Computed values

At the r2SCAN level, a (001) slab of GeO2 in C2/m, No. 12 (d_slab = 10.5 Å) shows an E_vac − E_VBM of 8.72 eV. At the r2SCAN+D4 level, a (100) slab of layered antiperovskite Na4OI2 (d_slab = 6.9 Å) shows an E_vac − E_VBM of 4.49 eV.